Calculated properties

KLi₄Cu₃F₁₂ in No. 204 was studied in r2SCAN, where its potassium 3p occupation number per atom equals 6.0, its DOS-weighted average of E − EF over occupied K 3p states equals -10.54 eV, its copper 3d occupation number per atom equals 8.9, its DOS-weighted average of E − EF over occupied Cu 3d states equals -2.03 eV, its fluorine 2p occupation number per atom equals 5.7 and its DOS-weighted average of E − EF over occupied F 2p states equals -3.36 eV.

Y₆PdZn₅ in No. 71 was studied in r2SCAN, where its ΔEf equals -0.5 eV/atom.

Within r2SCAN, TiPd4Zn3 in Pmma is found to have a cell volume per atom of 14 Å3/atom.

HgO2 in C2/m was studied in r²SCAN+rVV10 shifted to the HSE06 gap, where its refractive index n for 589 nm light polarised at 29° to the c axis equals 2.08, its refractive index along the b axis at 589 nm equals 2.16 and its n(589 nm) at 54° from the a axis equals 2.66.

Within r2SCAN, Tl2GaPaF8 in I-4m2 is found to have a m* of holes parallel to the (001) plane of 2.9 m₀ and a hole effective mass along the c axis of 1.8 m₀.

Rb₂In₇Bi in No. 115 was studied in r2SCAN, where its rubidium 4p occupation number per atom equals 6.0, its DOS-weighted average of E − EF over occupied Rb 4p states equals -12.29 eV, its indium 5s occupation number per atom equals 1.2, its DOS-weighted average of E − EF over occupied In 5s states equals -5.36 eV, its indium 5p occupation number per atom equals 2.0 and its DOS-weighted average of E − EF over occupied In 5p states equals -2.67 eV.

Within r2SCAN, La₅Zn in No. 123 is found to have a bare plasma frequency ωpl of 3.07 eV, a root-mean-square Fermi velocity of 3.40 ×10⁵ m/s, a product of electrical resistivity ρ and carrier mean free path λ of 18.9 ×10⁻¹⁶ Ω m², a smallest intraband plasma frequency of 2.07 eV, a Drude plasma energy (maximum over directions) of 3.46 eV and a ρ0λ along the best axis of 15.3 ×10⁻¹⁶ Ω m².

Within r2SCAN, SrPd₈Ga₄ in No. 139 is found to have a ΔEf of -0.6 eV/atom.

K₂Cd₂PoO₆ in No. 12 was studied in HSE06, where its calculated band gap equals 2.5 eV.

Within r²SCAN+rVV10, C10H14N2O4Se in P21 is found to have a carbon 2p occupation number per atom of 2.5, a normalized first moment of the occupied C 2p projected density of states about the VBM of -5.46 eV, a hydrogen 1s occupation number per atom of 0.6, a normalized first moment of the occupied H 1s projected density of states about the VBM of -5.71 eV, an oxygen 2p occupation number per atom of 4.7 and a normalized first moment of the occupied O 2p projected density of states about the VBM of -3.80 eV.

Within r2SCAN, BaMgIn₂Ge in No. 44 is found to have a barium 5p occupation number per atom of 6.0, a DOS-weighted average of E − EF over occupied Ba 5p states of -14.22 eV, an indium 5s occupation number per atom of 1.2, a DOS-weighted average of E − EF over occupied In 5s states of -6.07 eV, an indium 5p occupation number per atom of 2.6 and a DOS-weighted average of E − EF over occupied In 5p states of -2.92 eV.

MoO2(NO3)2 in P21/c was studied in r²SCAN+rVV10, where its K0 equals 11 GPa.

Pd₅Au₄In in No. 123 was studied in r2SCAN, where its interband ε2 at 3 eV equals 8.8 and its interband ε2 at 5 eV equals 4.8.

Within r²SCAN+rVV10, La₄Y₃ScTe₈ in No. 166 is found to have a 11 component of the elastic stiffness tensor in Voigt notation of 96.9 GPa, a 12 component of the elastic stiffness tensor in Voigt notation of 35.5 GPa, a 13 component of the elastic stiffness tensor in Voigt notation of 58.7 GPa, a 33 component of the elastic stiffness tensor in Voigt notation of 77.7 GPa, a 44 component of the elastic stiffness tensor in Voigt notation of 52.7 GPa and a 14 component of the elastic stiffness tensor in Voigt notation of -29.3 GPa.

La₃Au₂Zn₃ in No. 63 was studied in r2SCAN, where its L* equals 82, its color coordinate a* equals 1, its b* equals 9 and its CIELAB chroma C* equals 9.

Within r2SCAN, CaPdPtGa₂ in No. 129 is found to have an electronic density of states at the Fermi level N(EF) of 0.53 per eV per atom.

CdMn₅Cl₁₂ in No. 12 was studied in HSE06, where its magnitude of the largest Mn magnetic moment within atomic spheres equals 4.51 μ_B.

Within r²SCAN+rVV10, Hg₂USe₂ in No. 12 is found to have an interband ε2 at 0.5 eV of 6.9, an interband ε2 at 0.75 eV of 6.5, an interband ε2 at 1 eV of 5.9, an interband ε2 at 1.25 eV of 4.6, an interband ε2 at 1.5 eV of 4.9 and an interband ε2 at 2 eV of 8.1.

CuInO₃ in No. 160 was studied in r2SCAN, where its bare plasma frequency ωpl equals 1.61 eV, its root-mean-square Fermi velocity equals 1.79 ×10⁵ m/s, its product of electrical resistivity ρ and carrier mean free path λ equals 35.0 ×10⁻¹⁶ Ω m², its smallest intraband plasma frequency equals 1.58 eV, its Drude plasma energy (maximum over directions) equals 1.66 eV and its ρ0λ along the best axis equals 31.1 ×10⁻¹⁶ Ω m².

Ta₃Cr₈Ga in No. 156 was studied in r2SCAN, where its Ta 5d projected DOS at the Fermi level (states/eV per Ta atom) equals 0.28, its Cr 3d projected DOS at the Fermi level (states/eV per Cr atom) equals 0.59, its Ga 4s projected DOS at the Fermi level (states/eV per Ga atom) equals 0.020 and its Ga 4p projected DOS at the Fermi level (states/eV per Ga atom) equals 0.058.

NiCoO3 in P-1 was studied in HSE06, where its calculated band gap equals 2.0 eV.

Within r²SCAN+rVV10, Sr₄Te₂SeS in No. 10 is found to have a ΔEf of -2.2 eV/atom.

Within r2SCAN, Ca₃Al₂Si₄ in No. 12 is found to have a first-neighbor distance r(Al–Si) of 2.45 Å, a shortest Si–Si distance of 2.46 Å and a first-neighbor distance r(Ca–Si) of 2.93 Å.

Within r2SCAN, Np₂N₂Se in No. 164 is found to have a separation of the two highest valence bands in the VBM spin channel of 0.29 eV.

Within r2SCAN, BaAu₂Sn₂ in No. 129 is found to have a mean Ba Bader volume of 27.1 Å^3, a mean Au Bader volume of 27.9 Å^3 and a mean Sn Bader volume of 24.4 Å^3.

La₂NiZn₇ in No. 115 was studied in r2SCAN, where its spectral width of the indefinite-permittivity range equals 0.00 eV and its ⟨ε2^inter⟩ (800–2500 nm) equals 43.

Mg₂AgAl in No. 63 was studied in r2SCAN (remark: elastically unstable), where its 11 component of the elastic stiffness tensor in Voigt notation equals 112 GPa, its 12 component of the elastic stiffness tensor in Voigt notation equals 39.8 GPa, its 13 component of the elastic stiffness tensor in Voigt notation equals 34.8 GPa, its 22 component of the elastic stiffness tensor in Voigt notation equals 129 GPa, its 23 component of the elastic stiffness tensor in Voigt notation equals 27.7 GPa and its 33 component of the elastic stiffness tensor in Voigt notation equals 131 GPa.

Cs₂SeCl₄ in No. 139 was studied in r²SCAN+rVV10, where its m* of holes parallel to the (001) plane equals 20 m₀.

C₇H₈N₂O in No. 4 was studied in r²SCAN+rVV10, where its hole effective mass along the b axis equals 2.4 m₀ and its a-axis hole mass mh,a equals 2.5 m₀.

Within r2SCAN, Ti₃NS₃ in No. 11 is found to have an absorption cross section per unit volume of a small sphere in water from 400 to 700 nm of 19 μm²/μm³ and an absorption cross section per unit volume of a small sphere in water from 700 to 1350 nm of 5.7 μm²/μm³.

Gd₆BiO₁₂ in No. 148 was studied in HSE06, where its calculated band gap equals 0.0 eV.

Ga₂CrTe₄ in No. 164 was studied in r²SCAN+rVV10, where its reflectance at 450 nm equals 36 %, its reflectance at 550 nm equals 30 %, its reflectance at 633 nm equals 29 % and its reflectance at 650 nm equals 30 %.